Simulation summary

When a 2D sheet of PtS₂ is calculated with LDA, the EA is 4.49 eV. We ran LDA+U on a 2D sheet of NiCoBr₄ (+2.25% in-plane biaxial strain) and found that its EA is 5.05 eV.